DFT results

| formula | space group | functional | result |
|---|---|---|---|
| LaYIn4 | Imm2 | r2SCAN meta-GGA | Drude plasma frequency 3.20 eV; rms Fermi velocity ⟨v_F²⟩^(1/2) 4.37 ×10⁵ m/s; ρλ 22.9 ×10⁻¹⁶ Ω m²; lowest plasma frequency ω_p 2.91 eV; plasma frequency along the direction where it is highest 3.34 eV; ρλ product along the best axis 18.9 ×10⁻¹⁶ Ω m² |
| Ni4PdCu4 | I4/mmm | r2SCAN meta-GGA | Drude plasma frequency 4.08 eV; rms Fermi velocity ⟨v_F²⟩^(1/2) 3.22 ×10⁵ m/s; ρλ 11.0 ×10⁻¹⁶ Ω m²; lowest plasma frequency ω_p 4.02 eV; plasma frequency along the direction where it is highest 4.19 eV; ρλ product along the best axis 10.9 ×10⁻¹⁶ Ω m² |
| ScHfFe2Al4 | Pm | r2SCAN meta-GGA | Drude plasma frequency 2.01 eV; rms Fermi velocity ⟨v_F²⟩^(1/2) 2.20 ×10⁵ m/s; ρλ 29.6 ×10⁻¹⁶ Ω m²; lowest plasma frequency ω_p 1.45 eV; plasma frequency along the direction where it is highest 2.38 eV; ρλ product along the best axis 23.9 ×10⁻¹⁶ Ω m² |
| Y12Co6Sb | Im-3 | r2SCAN meta-GGA | Drude plasma frequency 1.13 eV; rms Fermi velocity ⟨v_F²⟩^(1/2) 1.57 ×10⁵ m/s; ρλ 68.1 ×10⁻¹⁶ Ω m²; charge-current spin polarization P_j 90 % |